Crystal & Space group & Case & Theory & Result \\
\hline
Nb₂ZnCdS₇ & C2 & +0.75% (001) biaxial strain & PBE0@PBE & theoretical energy band gap 2.29 eV \\
ordered PbGe₁.₅Si₃.₅ & Cm & - & SevenNet-l3i5 (machine-learned potential) & GH 19.68 GPa; Young's modulus (Voigt–Reuss–Hill average) 52.87 GPa; Poisson's ratio (Voigt–Reuss–Hill average) 0.344; polycrystalline longitudinal elastic wave velocity vl 4.152 km s⁻¹; polycrystalline shear wave velocity 2.027 km s⁻¹; Debye temperature derived from elastic moduli 235.2 K \\